Calculated properties

[DFT-PBEsol] Ga7Ni3 (Im-3m, No. 229), V_Ga^× defect (7-fold site), 40-atom supercell: density of states within about 0.4 eV of the Fermi energy = 0.319 states/eV per atom
[OFR2] Ga2Ti6C (P4/mmm, No. 123), V_Ti^× defect (12-fold site), 36-atom supercell: density of states within about 0.4 eV of the Fermi energy = 0.961 states/eV per atom
[DFT-HSE06] Nb2TaN3 (Imm2, No. 44), O_N defect (site 4 of 4), 1 of 12 replaced: density of states within about 0.4 eV of the Fermi energy = 0.096 states/eV per atom
[DFT-HSE06] NiPd3Se6 (R3, No. 146), V_Pd^× defect (site 1 of 3), 30-atom supercell: density of states within about 0.4 eV of the Fermi energy = 0.414 states/eV per atom
[DFT-r2SCAN] CoMn2Ge (F-43m, No. 216), Au_Co defect, 1 of 8 replaced (remark: doubtful: the cells may be in different spin or electronic states, so their differences needn't come from the stated change): density of states within about 0.4 eV of the Fermi energy = 0.513 states/eV per atom, spin polarization near E_F = -15.05 %, net magnetic moment of the simulation cell (spin only) = 55.27 μB, highest spin magnetic moment among all atomic sites = 3.785 μB
[AM05] Bi2AgF8 (C2/m, No. 12), V_Bi^× defect, 33-atom supercell (remark: doubtful: the average over energy may be far from the value at the Fermi level itself, and can even change the other way): density of states within about 0.4 eV of the Fermi energy = 0.209 states/eV per atom
[DFT-r2SCAN] Ni7Fe6Mn (P4/mmm, No. 123), Au_Ni defect (site 2 of 4), 7.14% Au doping: density of states within about 0.4 eV of the Fermi energy = 0.566 states/eV per atom, spin polarization near E_F = -47.79 %, net magnetic moment of the simulation cell (spin only) = 49.29 μB, highest spin magnetic moment among all atomic sites = 3.462 μB
[DFT-HSE06] L21 AlCu2Ti, Ni_Al defect, 1 of 8 replaced: density of states within about 0.4 eV of the Fermi energy = 0.291 states/eV per atom
[HSEsol] MAX-phase GaTi2C, Ir_Ga defect, 1 of 8 replaced: density of states within about 0.4 eV of the Fermi energy = 0.376 states/eV per atom
[DFT-r2SCAN] Ga4Cu3Sr2Ge (P-4m2, No. 115): density of states within about 0.4 eV of the Fermi energy = 0.372 states/eV per atom
[BLYP] IrRuZrSc (F-43m, No. 216), Nb_Sc defect, 1 of 8 replaced: density of states within about 0.4 eV of the Fermi energy = 0.599 states/eV per atom
[rVV10] CoRhSrSi2 (I-4m2, No. 119), Ge_Si defect, 1 of 10 replaced: density of states within about 0.4 eV of the Fermi energy = 0.453 states/eV per atom
[DFT-PBEsol] In5Rh6Mn (Cmmm, No. 65): density of states within about 0.4 eV of the Fermi energy = 0.398 states/eV per atom, spin polarization near E_F = 2.28 %, highest spin magnetic moment among all atomic sites = 3.803 μB
[DFT-r2SCAN] La2ScRh4P3 (P-4m2), As substituting for P (8-fold site), 1 in 12: density of states within about 0.4 eV of the Fermi energy = 0.548 states/eV per atom
[DFT-HSE06] Y2Ir3PtSi4 (P-4m2): density of states within about 0.4 eV of the Fermi energy = 0.327 states/eV per atom
[DFT (LDA)] Ni7Zr4Ge6 (Im-3m, No. 229), V_Zr^× defect, 34-atom supercell: density of states within about 0.4 eV of the Fermi energy = 0.706 states/eV per atom